First-principles data

At the r²SCAN+rVV10 level, Pb₂Pt (I4/mcm) shows a mean atomic volume of 23.4 Å³ per atom.
At the DFT-r2SCAN level, the (0 0 1) Al₇In₂₄SbN₃₂ surface (P1) shows a surface formation energy of 1.38 J/m^2.
At the r²SCAN+U level, Li2Mn2Si2O7 (Ama2) shows a mean atomic volume of 10.9 Å³ per atom.
According to r²SCAN, against HSE06's band edges, the nitrogen interstitial in Ti₃Zr₂Pb₅O₁₅ (Pmm2) has a donor ionization energy of 2.04 eV, an acceptor level position above Ev of 1.44 eV and a depth of the defect's deepest level from the nearer band edge of 1.44 eV.